DFT results

Cl12FeSc7 (R-3) was studied in r2SCAN, where its me*[001] equals 6.2 m₀.
Within r2SCAN, Ba2ClCu2O8Pb2Ta (P4/mmm) is found to have an electron mass m* in the basal (ab) plane of 0.70 m₀.